Calculated properties

We ran HSE on a Ru_i center in alpha-Al2O3 in R-3c (overall spin moment 2 μB when the defect charge is 0, 1 μB when it is -1) (remark: the spin is unsure; a lower electronic state was found; one charge is never the lowest (negative U); such values missed their lab check) and found that its reorganisation energy λ for q = 0, starting at the q = -1 equilibrium geometry is 2.40 eV.